When vacancy-mediated bismuth diffusion in MoP (molybdenum monophosphide) (P-6m2, hexagonal) (on Mo's site, paired with a vacancy of Mo) is calculated with optB86b-vdW on r2SCAN geometries (remark: the same calculation in r2SCAN missed its lab check; a structure wasn't relaxed in its final electronic state; a saddle isn't fully relaxed; an upper bound), the activation energy of diffusion at a fixed vacancy concentration is 3.49 eV.
When vacancy-mediated cadmium diffusion in Mo3Si (trimolybdenum silicide) (Pm-3n, cubic) (on Mo's site, paired with a vacancy of Mo) is calculated with r²SCAN (remark: this method missed its lab check; an upper bound), the activation energy of diffusion at a fixed vacancy concentration is 1.97 eV.
When vacancy-mediated germanium diffusion in VN (vanadium mononitride) (P-6m2, hexagonal) (on N's site, paired with a vacancy of N) is calculated with optB86b-vdW on r2SCAN geometries (remark: the same calculation in r2SCAN missed its lab check; a structure wasn't relaxed in its final electronic state), the activation energy of diffusion at a fixed vacancy concentration is 3.09 eV.
When vacancy-mediated vanadium diffusion in NiAl (nickel monoaluminide) (Pm-3m, cubic) (on Al's site, paired with a vacancy of Al) is calculated with optB86b-vdW on r2SCAN geometries (remark: the same calculation in r2SCAN missed its lab check), the activation energy of diffusion at a fixed vacancy concentration is 2.07 eV.
We ran PBEsol on r2SCAN geometries on vacancy-mediated tungsten diffusion in Ru2Al3 (I4/mmm, tetragonal) (on Al's site, paired with a vacancy of Al) (remark: the same calculation in r2SCAN missed its lab check) and found that its activation energy of diffusion at a fixed vacancy concentration is 1.33 eV.
We ran RPBE on r2SCAN geometries on vacancy-mediated gold diffusion in IrSi (iridium monosilicide) (Pnma, orthorhombic) (on Ir's site, paired with a vacancy of Ir, axes b < a < c) (remark: the same calculation in r2SCAN missed its lab check; an upper bound) and found that its activation energy of diffusion at a fixed vacancy concentration is 2.80 eV.
When Ca migration by the vacancy mechanism in RhAl (Pm-3m) (on Al's site, paired with a vacancy of Al) is calculated with RPBE on r2SCAN geometries (remark: the same calculation in r2SCAN missed its lab check; an upper bound), the activation energy of diffusion at a fixed vacancy concentration is 1.83 eV.
We ran PBEsol on r2SCAN geometries on vacancy-mediated zirconium diffusion in Ni2Al3 (P-3m1, trigonal) (on Ni's site, paired with a vacancy of Ni) (remark: the same calculation in r2SCAN missed its lab check; an upper bound) and found that its activation energy of diffusion at a fixed vacancy concentration is 1.89 eV.
We ran PBEsol on r2SCAN geometries on vacancy-mediated hafnium diffusion in TiB2 (titanium diboride) (P6/mmm, hexagonal) (on Ti's site, paired with a vacancy of Ti) (remark: the same calculation in r2SCAN missed its lab check; may not be converged with the cell's size) and found that its activation energy of diffusion at a fixed vacancy concentration is 6.68 eV.
We ran RPBE on r2SCAN geometries on vacancy-mediated nickel diffusion in HfB2 (hafnium diboride) (P6/mmm, hexagonal) (on Hf's site, paired with a vacancy of Hf) (remark: the same calculation in r2SCAN missed its lab check; may not be converged with the cell's size; a lower path may be missing) and found that its activation energy of diffusion at a fixed vacancy concentration is 4.39 eV.
We ran RPBE on r2SCAN geometries on Hf migration by the vacancy mechanism in IrAl (Pm-3m) (on Al's site, paired with a vacancy of Al) (remark: the same calculation in r2SCAN missed its lab check) and found that its activation energy of diffusion at a fixed vacancy concentration is 3.07 eV.
We ran optB86b-vdW on r2SCAN geometries on vacancy-mediated calcium diffusion in TiN (titanium mononitride) (Fm-3m, cubic) (on Ti's site, paired with a vacancy of Ti) (remark: the same calculation in r2SCAN missed its lab check) and found that its activation energy of diffusion at a fixed vacancy concentration is 3.71 eV.